According to PBEsol, the Cu2SnS3 (010) surface (Imm2, no. 44) (5.7-Å-thick slab) has a CBM depth below vacuum of 4.66 eV.
At the r²SCAN level, the MgZnS2 (11-20) surface (P3m1, no. 156) (5.8-Å-thick slab) shows a CBM depth below vacuum of 2.86 eV.
According to PBEsol, the (10-10) surface of MgPdF6 (R-3) (4.3 Å film) has a CBM depth below vacuum of 7.96 eV.
According to HSEsol, the (100) surface of Bi2Se3 (P21/m) (7.2 Å film) has a CBM depth below vacuum of 4.51 eV.
According to PBEsol, the CdHg4STe4 (100) surface (Imm2, no. 44) (4.5-Å-thick slab) has a CBM depth below vacuum of 3.74 eV.
According to r²SCAN, the (11-20) surface of InGa4PSb4 (R3m) (4.3 Å film) has a CBM depth below vacuum of 3.77 eV.
According to MS1, the Mg2MnGaN4 (010) surface (Pmn21, no. 31) (11.4-Å-thick slab) has a CBM depth below vacuum of 2.79 eV.
At the PBEsol level, the (11-20) surface of CdHgO2 (R-3m) (5.2 Å film) shows a CBM depth below vacuum of 4.37 eV.
According to PBEsol+D3(BJ), the BaMgH4 (110) surface (Cmcm, no. 63) (3.9-Å-thick slab) has a CBM depth below vacuum of 1.76 eV.
According to HISS, the PtGaS (100) surface (P21, no. 4) (11.0-Å-thick slab) has a CBM depth below vacuum of 4.92 eV.
According to vdW-DF2, the Cs2CuAuI6 (100) surface (I4/mmm, no. 139) (16.1-Å-thick slab) has a CBM depth below vacuum of 5.08 eV.
At the PBEsol level, a sheet of NiSe2 shows a CBM depth below vacuum of 4.82 eV.